DFT results

1. SrP3(110) surface in C2/m, P termination above P and, on the other side, Sr termination above P: DFT (r2SCAN) mean specific surface energy 0.70 J/m2, average of the principal surface stresses (mean of both faces, tension positive) 0.9 N/m